Computed values

* ZnAlVO5 [Pnnm]: r2SCAN meta-GGA formation energy from the elements -2.50 eV atom⁻¹
* La16PtIr15O48 [P-1]: r2SCAN meta-GGA formation energy from the elements -2.22 eV atom⁻¹
* ZrRuIrGa [Pmmm]: HSEsol formation energy from the elements -0.89 eV atom⁻¹
* Zn15PdTe15 [Pmm2]: r2SCAN meta-GGA formation energy from the elements -0.52 eV atom⁻¹
* Rb3NaRuBr6 [R-3c]: r²SCAN+rVV10 formation energy from the elements -1.48 eV atom⁻¹
* LiIrGaAl [F-43m]: r2SCAN meta-GGA formation energy from the elements -0.66 eV atom⁻¹
* Sr3MgAu5 [Pmmn]: r2SCAN meta-GGA formation energy from the elements -0.76 eV atom⁻¹
* alpha-B2O3 [P3121]: HSEsol formation energy from the elements -2.53 eV atom⁻¹; vs lab value: formation enthalpy -1273.5 kJ/mol, or -2.6398 eV/atom (hexagonal, 298 K)
* Li2FeCr3O8 [C2/m]: r2SCAN meta-GGA formation energy from the elements -2.16 eV atom⁻¹
* K2TaNbTe4 [P-6m2]: r²SCAN+rVV10 formation energy from the elements -0.73 eV atom⁻¹
* LiAlSnTa2WO12 [P-421m]: r2SCAN meta-GGA formation energy from the elements -2.69 eV atom⁻¹
* CmHf16V(CN2)9N18 [P3]: r2SCAN meta-GGA formation energy from the elements -1.25 eV atom⁻¹